Calculated properties

## monoclinic MgCoMnO4 (P2/m)
r²SCAN+U results
theoretical band gap Eg: 2.14 eV

## monoclinic La2MnSi2 (C2/m)
r2SCAN results
DOS(EF): 0.097 per eV per atom

## monoclinic Sc2PuCl6 (C2/m)
r²SCAN+rVV10 results
minimum scandium–chlorine bond distance d_min: 2.53 Å
minimum plutonium–chlorine bond distance d_min: 2.81 Å

## tetragonal Y2Pt4ZnSn3 (P-4m2)
r2SCAN results
minimum platinum–tin bond distance d_min: 2.55 Å
minimum platinum–zinc bond distance d_min: 2.63 Å
minimum yttrium–platinum bond distance d_min: 3.25 Å